Computed values

compound	space group	system	theory	remark	²⁹Si A-tensor principal component of least magnitude [MHz]	middle principal silicon-29 HFC value by magnitude [MHz]	²⁹Si principal hyperfine coupling constant of largest magnitude [MHz]
4H-SiC	P63mc	B on C's site next to Ga on Si's site, 4H polytype, charge -1, spin 1/2, on the hexagonal site of Si and the quasi-cubic site of C, about Cs symmetry, nucleus: Si with 3 C at 1.89 to 1.90 Å and 1 B at 1.91 Å, 1.91 Å from the atom with the most spin	HSE06	the isotropic part lacks core polarization	19.2	20.8	22.8
diamond cubic silicon	Fd-3m	nearest-neighbor $\mathrm{S_{Si}}$–$\mathrm{Zn_{Si}}$ pair, charge +1, spin 1/2, about Cs symmetry, nucleus: Si with 3 Si at 2.33 to 2.35 Å and 1 Zn at 2.34 Å, 3.97 Å from the atom with the most spin	HSE06	probably depends on the cell's size; rough, as it's sensitive to the k-mesh; the isotropic part lacks core polarization	8.88	12.2	13.1